When SiCl2I* -> SiClI* + Cl* on RhSi(011) with the MnP structure, Si-terminated, in the b < a < c setting is calculated with optB88-vdW//rev-vdW-DF2 (remark: the same calculation in rev-vdW-DF2 missed its lab check; the saddle has no imaginary mode on a rigid slab), the E_TS − E_IS, with the adsorbed reactant as initial state is 0.06 eV.

When EtSH adsorbed on bare monoclinic WO3(001) (molecular adsorbate, areal density 0.92 nm⁻²) is calculated with rev-vdW-DF2//r²SCAN+rVV10 (remark: not checked against measurements), the adsorption energy (negative if bound) is -0.97 eV.

When the reaction RuCpEt(CO)2 → C9H9O2Ru* + H* (by C-H scission; RuCpEt(CO)2 = dicarbonyl(cyclopentadienyl)(ethyl)ruthenium) on Cu2O(100) with 5.6 bridging OH/nm² (model of native copper oxide) (supercell area 1.43 nm², p_gas = 10 Pa) is calculated with transition-state theory on rev-vdW-DF2//r²SCAN+rVV10 (remark: this method missed its lab check on sticking probabilities; with estimated vibrations), the common logarithm of the forward reaction rate coefficient (per second, from the adsorbed state) at 250 °C is 0.6.

When an iron–indium defect pair (Fe_i–In_Si) in Si (silicon) (charge 0, spin 3/2, about C2v symmetry, nucleus: Si with 4 Si at 2.35 to 2.36 Å, 5.95 Å from the atom with the most spin, mean of 2 alike) is calculated with r²SCAN on HSE06 geometries (remark: the isotropic part lacks core polarization), the ²⁹Si isotropic hyperfine coupling constant is -5.08 MHz and the axial component b of the ²⁹Si hyperfine tensor (A∥ = a + 2b) is -0.71 MHz.

We ran LAK on r²SCAN geometries on amorphous indium zinc oxide with an atomic In:Zn ratio of 1:1 (defectless) (remark: such values missed their lab check; a learned potential made the glass) and found that its site-averaged absolute NQCC (C_Q) of O-17, mean across 4 quenched structures is 2.42 MHz, its minimum over 4 quenched structures of the average absolute quadrupolar coupling C_Q for ¹⁷O is 2.36 MHz, its mean ¹⁷O QCC magnitude (C_Q, highest of 4 quenched configurations) is 2.51 MHz, its scatter (1σ) of the mean size of the quadrupole coupling C_Q of ¹⁷O (over 4 quenched samples) is 0.07 MHz, its mean size of the quadrupole coupling C_Q of ⁶⁷Zn (mean over 4 quenched samples) is 21.1 MHz and its mean size of the quadrupole coupling C_Q of ⁶⁷Zn (lowest of 4 quenched samples) is 19.3 MHz.

When the reaction Ta(NtBu)(NMe2)3 → Ta(NtBu)(NMe2)2* + NMe2* (Ta(NtBu)(NMe2)3 = (tert-butylimido)tris(dimethylamido)tantalum) on clean (110) surface of tungsten (cell footprint 1.13 nm²) is calculated with r²SCAN+rVV10 (remark: this method missed its lab check on barriers), the activation energy E_a referenced to the adsorbed state is 0.28 eV and the saddle-point energy relative to the isolated reactants is -4.32 eV.

When the gas-phase dissociation Rh(allyl)(CO)2⁺ → Rh(CO)2⁺ + allyl is calculated with ωB97M-V//ωB97X-D3(BJ) (remark: not checked against measurements; a ground state's spin is unsure), the 0 K dissociation energy is 3.21 eV.

When the gas-phase reaction AlH2(acac) → AlH(acac) + H (acac: acetylacetonate) is calculated with optB88-vdW//PBE0-D3(BJ) (remark: not checked against measurements), the molar enthalpy of reaction at 298 K is 342.9 kJ/mol.

When a silicon–nitrogen defect pair (Si_Ga–N_O) in InGaZnO4 (IGZO) (P2/m) (Ga and Zn ordered in rows, charge 0, C1 symmetry, atom: the defect's Si, with 3 O and 1 N as neighbours) is calculated with r²SCAN, the highest local vibrational mode (LVM) frequency with only this atom allowed to move is 634 cm-1, the middle principal Einstein frequency of the atom with the rest of the lattice held fixed is 601 cm-1 and the lowest vibrational wavenumber from the single-atom partial Hessian (all other atoms frozen) is 547 cm-1.

We ran harmonic transition-state theory on r²SCAN+rVV10//rev-vdW-DF2 on SiBr_ads → Br_ads + Si_ads on tetragonal-phase MoSi2(112), Si-terminated (remark: the same calculation in rev-vdW-DF2 missed its lab check on barriers; the surface itself rearranges) and found that its log10(k_1/s⁻¹), forward step, T = 200 °C is 9.2, its log10(k_1/s⁻¹), forward step, T = 300 °C is 9.7 and its log10(k_1/s⁻¹), forward step, T = 400 °C is 10.1.

When an interstitial sodium atom in GaAs (gallium arsenide) is calculated with HSE06 + a hydrogenic model with r²SCAN's band mass (remark: a lower state may be missing; spin-orbit coupling matters here, and is left out; this method missed its lab check), the (+/0) defect level above the top of the valence band is 1.36 eV and the donor ionization energy (+/0) is 0.00 eV.

We ran r²SCAN+rVV10 on the band of the O-H stretch of OH bonded to Si (2 modes per cell) at the reacting site before the step O-H* + GaMe3 → O-GaMe2* + CH4 on α-cristobalite SiO2(101) with 4.9 single silanols per nm² (1.6 nm² cell) and found that its average length of the stretching bonds is 0.964 angstrom and its Cartesian interatomic force constant along the bond is 48.9 eV/Å².

We ran transition-state theory with Eckart tunneling on r²SCAN-D4//ωB97X-D3(BJ) on the abstraction reaction Cu(dmap)2(g) + H(g) → Cu(CH3N(CH2)CH2CH(CH3)O)(dmap)(g) + H2(g) (dmap: 1-dimethylamino-2-propoxide) (remark: not checked against measurements; spin-contaminated) and found that its log10 k_HPL at 100 °C (k in cm³/molecule/s) is -8.7, its log10 k_HPL at 200 °C (k in cm³/molecule/s) is -8.7, its log10 k_HPL at 300 °C (k in cm³/molecule/s) is -8.9 and its log10 k_HPL at 400 °C (k in cm³/molecule/s) is -9.1.

When an In atom (bonded to 5 O at 2.08 to 2.19 Å) in amorphous In-Zn oxide (In:Zn = 5:1) (defect-free, quenched sample 2) is calculated with LAK on r²SCAN geometries (remark: such values missed their lab check, which had only other elements; a learned potential made the glass; the sign means little, as η is near 1), the QCC C_Q for In-115 is 238 MHz.

We ran r²SCAN+rVV10 + transition-state theory with a kT/h prefactor on missing O atom near the interface of amorphous HfO2 with amorphous InGaZnO4 (0.7 Å into the amorphous HfO2 from interface 2, total charge 0, reaction: the O vacancy + H2 → 2 H on its cations) (remark: one path at one site in one model; a lower spin state wasn't relaxed; not checked against measurements) and found that its log10 k_−1 (k_−1 in s⁻¹, reverse step, ZPE-corrected) at 125 °C is 2.8 and its log10 k_−1 (k_−1 in s⁻¹, reverse step, ZPE-corrected) at 400 °C is 7.2.

We ran transition-state theory on r²SCAN-D4//PBE0-D3(BJ) on the gas-phase reaction Sn(hmds)2 + NH3 → Sn(NH2)(hmds) + SiMe3(NHSiMe3) (hmds: bis(trimethylsilyl)amido) (remark: not checked against measurements; the saddle lies below the separated products; the barrier from the reactants' complex may be much higher) and found that its base-10 logarithm of the per-molecule reaction rate in s⁻¹ at 200 °C and p(co-reactant) = 100 Pa is 2.2, its base-10 logarithm of the per-molecule reaction rate in s⁻¹ at 300 °C and p(co-reactant) = 100 Pa is 2.2 and its base-10 logarithm of the per-molecule reaction rate in s⁻¹ at 400 °C and p(co-reactant) = 100 Pa is 2.2.